Computed values

Q: What does rev-vdW-DF2 give for the reaction Ir(cod)(Cp)* + O* → Ir(cyclo[CCHCHCHCH])(cod)* + OH* on Ir(211) precovered with 7.7 O per nm² (1.82 nm² cell, cod: 1,5-cyclooctadiene) (remark: this method missed its lab check on clean surfaces' barriers; the barrier may be too low, as DFT didn't follow the whole path; the clean surface was searched harder than the layer; it binds differently on the clean surface; the clean surface's cell may differ in width)?
A: The transition-state destabilisation relative to the clean surface, both energies referenced to the gas (positive = less stable) is 2.45 eV.

Q: What does rev-vdW-DF2 give for the reaction MoHCp(CO)3* → MoH(CO)3* + (Cp)* on Mo(110) precovered with 1.7 (Cp) per nm² (1.75 nm² cell) (remark: this method missed its lab check on clean surfaces' barriers; only an estimate, as no saddle converged; the clean surface's value is doubtful)?
A: The transition-state destabilisation relative to the clean surface, both energies referenced to the gas (positive = less stable) is 0.28 eV.

Q: What does r2SCAN+rVV10//rev-vdW-DF2 give for the reaction Rh(acac)(cod)* → Rh(cyclo[CH2CH2CHCHCH2CHCHCH])(acac)* + H* on Rh(211) precovered with 4.5 Si per nm² (1.78 nm² cell, acac: acetylacetonate, cod: 1,5-cyclooctadiene) (remark: the same calculation in rev-vdW-DF2 missed its lab check on clean surfaces' barriers; the clean surface was searched harder than the layer; the slab's lower magnetic state isn't used; it binds differently on the clean surface)?
A: The transition-state destabilisation relative to the clean surface, both energies referenced to the gas (positive = less stable) is 0.86 eV.